DFT results

Task: estimate the r2SCAN+rVV10 result for the reaction N-H* + Ru(PhEt)(Et-chd) → N-Ru(PhEt)(Et-chd·H)* (Ru(PhEt)(Et-chd) = (1-ethyl-1,4-cyclohexadiene)(ethylbenzene)ruthenium) on amorphous Si3N4 slab terminated by F (4.3 per nm²) and NH (4.3 per nm²) (cell footprint 1.16 nm²) (remark: its edge-sharing tetrahedra may be unusually reactive; one patch of a glass that a learned potential made; the path runs on past a lower product; the slab has a lower form).
Answer: H–C bond length of the newly formed bond in the product 1.20 Å and Ru–N bond length of the newly formed bond in the product 2.11 Å